{"formula": "BaTa2Se5S", "sg": "Cm", "xc": "PET-MAD-S 1.6 (machine-learned potential)", "enthalpy of formation [eV atom⁻¹]": -1.11}